Calculated properties

Formula, System, Method, Remark, "Core-level Ru 3d5/2 binding energy (from the Fermi level, calibrated to one measured line) [eV]", Core-level Ru 3d5/2 binding-energy shift (relative to the substrate's own line) [eV], Initial-state part of the Ru 3d5/2 shift (relative to the substrate's own line) [eV], Final-state (screening) part of the Ru 3d5/2 shift (relative to the substrate's own line) [eV]
uncovered (0001) face of ruthenium, "surface Ru atom (bonded to H and 9 Ru, and to 2 B of the adsorbate; level with the adsorbate-free surface's top heavy atom) beside reacted B2H6 (split into B2H5 (on Ru) and H (on Ru)), adsorbed at an areal density of 0.99/nm²", r2SCAN ΔSCF on r2SCAN+rVV10 geometries, "its lab check passed, but had no case like this; other products may be lower", 279.84, -0.16, -0.24, 0.08